First-principles data

Task: estimate the HISS+SOC result for cubic Ti<sub>3</sub>Cu [Pm-3n] (same cell size and shape as Ti<sub>3</sub>Au).
Answer: electronic density of states near the Fermi level (within about 0.2 eV) 0.757 states/eV per atom